Computed values

monoclinic HfO2 (space group P21/c), Sc on Hf's site next to Zr on Hf's site, charge +1, spin 1, about C1 symmetry, nucleus: Zr with 7 O at 2.04 to 2.28 Å, part of the defect, 4.53 Å from the atom with the most spin
functional: r2SCAN on HSE06 geometries
remark: the isotropic part lacks core polarization; in a test radical the isotropic part was over 25% off the all-electron value
Zr-91 spin-dipolar hyperfine constant A_dip (A∥ = A_iso + 2A_dip): -0.14 MHz

α-quartz SiO2(0001) with a surface F density of 9.7 nm⁻², etch step (*O)SiF3 + H2O(g) → *OH + SiF3(OH)(g) (H2O breaking the last Si-O back bond; once the site has reacted with 1 HF), 1.44 nm² cell
functional: HSE06-D3(BJ)//r2SCAN+rVV10 with a ωB97M-V cluster correction
remark: r2SCAN+rVV10 missed its lab check on barriers
E(TS) − E(adsorbed reactants): 1.21 eV
saddle-point energy relative to the separated-reactant asymptote: 0.93 eV
reverse activation barrier with respect to the adsorbed final state: 1.25 eV